DFT results

formula  symmetry  functional  formation energy referenced to the Cmmm phases of Ta$_{2}$RuCo$_{5}$ and Ta$_{2}$RuNi$_{5}$ [meV atom⁻¹]  Hill-averaged Poisson ratio  polycrystalline longitudinal elastic wave velocity v$_{l}$ [km s⁻¹]  S-wave velocity of the polycrystalline material [km s⁻¹]  θ$_{D}$^el [K]
Ta$_{2}$RuCo$_{2}$Ni$_{3}$  Amm2  DFT-PBEsol  -1.671  0.291  5.739  3.115  449.2